Calculated properties

Formula; System; Theory; Remark; Result
amorphous InGaZnO4; "O atom (bonded to 2 In and 1 Ga; 3.08 Å from the defect) at interstitial H (charge -1; as H on metal; nearest metals Zn at 1.7 Å, Ga at 1.7 Å, Ga at 3.1 Å, In at 3.4 Å and In at 3.4 Å)"; r2SCAN meta-GGA; "such values missed their lab check; a learned potential made the glass; usually not the lowest form at this charge; includes a lasting rearrangement of the glass"; "NQCC C_Q for ¹⁷O 5.82 MHz; asymmetry parameter η of the electric field gradient tensor 0.31"
non-crystalline SiO2 with 4.1 surface OH groups per square nanometer; "reaction [C2H3O2]* + Ru(PhEt)(Et-chd) → [C2H3O2]Ru(PhEt)* + Et-chd (Ru(PhEt)(Et-chd) = (1-ethyl-1,4-cyclohexadiene)(ethylbenzene)ruthenium) at a full inhibitor layer of acetic acid (bound by AcOH + OH* → C2H3O2* + H2O; 3.4 per nm²), 1.45 nm² periodic slab, gas held at 10 Pa"; transition-state theory on optB88-vdW//r²SCAN+rVV10; "not checked against measurements; from a constrained structure, not a true saddle; one patch of a glass that a learned potential made; the products lie above the transition state; the slab has a lower form; with estimated vibrations"; "log₁₀ of the net reaction rate per surface site (s⁻¹) at 150 °C, side reactions ignored -19.1; log₁₀ of the net reaction rate per surface site (s⁻¹) at 250 °C, side reactions ignored -14.7; log₁₀ of the net reaction rate per surface site (s⁻¹) at 350 °C, side reactions ignored -12.3"